DFT results

We ran r2SCAN meta-GGA on a random alloy of Ti0.5Zr1.5S (space group Pnnm) and found that its formation energy is -1.2 eV/atom.
We ran r2SCAN+rVV10 on Ba3Au2 (space group R-3m) and found that its formation energy is -0.6 eV/atom.
We ran r2SCAN meta-GGA on a random alloy of Nb0.75Mn0.25B2 (space group P6/mmm) and found that its formation energy is -0.6 eV/atom.
When a statistically disordered mixed crystal of Sr6YMn0.75Sc0.25(BO3)6 (space group P-1) is calculated with r2SCAN+U, the formation energy is -3.2 eV/atom.
We ran r2SCAN+rVV10 on Bi3In3S8 (space group R-3m) and found that its formation energy is -0.5 eV/atom.
We ran r2SCAN+rVV10 on NiPtF2 (space group R-3m) and found that its formation energy is -1.2 eV/atom.
When SrCuAs (space group P63/mmc) is calculated with r2SCAN meta-GGA, the formation energy is -0.9 eV/atom.
When Cu3Co(PO4)4 (space group Pm) is calculated with r2SCAN meta-GGA, the formation energy is -1.6 eV/atom.